At the transition-state theory on ωB97M-V//r2SCAN+rVV10 level, the reaction Ru(PhEt)(Et-chd·H)* + H2 → Ru(Et-chd·H)(H2)* + PhEt (with further changes of bonds) on noncrystalline Al2O3 having OH at an areal density of 7.2 per nm², plus the surface species produced by O-H* + Ru(PhEt)(Et-chd) → O-Ru(PhEt)(Et-chd·H)* (lateral cell area 1.11 nm², under 10 Pa of gas) (remark: not checked against measurements; a higher saddle may lie on the way; a lower path may exist; one patch of a glass that a learned potential made; the slab has a lower form) shows an activation energy of the reaction from the adsorbed state, from the local Arrhenius slope at 250 °C of 0.46 eV, a log10 of the surface reaction rate constant relative to the adsorbed state, k in s⁻¹, T = 250 °C of 7.2 and a log10 of the reaction probability at 250 °C of -5.3.